Simulation summary

* Zr6N6TeS2 (P-31m): WC calculated band gap E_g 0.21 eV
* TlCoBiCl6 (P312, No. 149), Cl-site S (SCl), 1-in-18 replacement: GGA-PBEsol calculated energy of the lowest unoccupied state relative to the highest occupied state 0.147 eV
* Ru4IrCo5 (P3m1, No. 156): PBEsol+DMFT largest lasting magnetic moment of any d shell in the paramagnetic regime 0.881 Bohr magnetons, largest instantaneous d-shell magnetic moment 1.657 Bohr magnetons
* TiNi2Ga(110) surface (P4/mmm, No. 123), 6.4 Å thick: HSE12+SOC calculated band gap E_g 0.00 eV
* Sr4CaO5 (I4/m): GGA-PBEsol calculated max. energy gap near E_F 3.258 eV, calculated energy of the lowest unoccupied state relative to the highest occupied state 3.258 eV
* Nb2Fe3Co (R-3m, No. 166), Co-site Au (AuCo), 1-in-4 replacement: r2SCAN meta-GGA density of states within about 0.4 eV of the Fermi energy 1.047 states/eV per atom, electron spin polarization in an energy window around E_F 9.39 %, net μ_spin per cell 35.62 Bohr magnetons, largest atomic spin magnetic moment 2.659 Bohr magnetons
* MgWRh6 (P4/mmm, No. 123), neutral Rh monovacancy (VRh) (site 1 of 2), 32-site supercell, all Δμ = 0 relative to the elemental phases: HSE06 hybrid DFT (remark: doubtful: it includes the strain energy of another functional's geometry) ΔE_f 2.87 eV
* Na2LaSbTeS3 (Pm): GGA-PBEsol (remark: doubtful) electron band mass 0.25 m₀
* W3S4Te2 (Cm, No. 8): rev-vdW-DF2 electron band mass 0.52 m₀
* Si2C (I41/amd), (110) surface, 8.0 Å film: r2SCAN meta-GGA density of states within about 0.2 eV of the Fermi energy 0.158 states/eV per atom
* SrRuAgP (P4/nmm, No. 129): MACE-MPA-0 (machine-learned potential) (remark: without LO-TO splitting) maximum zone-center phonon frequency (no LO-TO splitting) 316 cm⁻¹
* Y2IrRh3Ge4 (C222, No. 21), Ge-site Pb (PbGe) (next to 1 Ge and 4 Rh), 1-in-12 replacement: rev-vdW-DF2 density of states within about 0.4 eV of the Fermi energy 0.452 states/eV per atom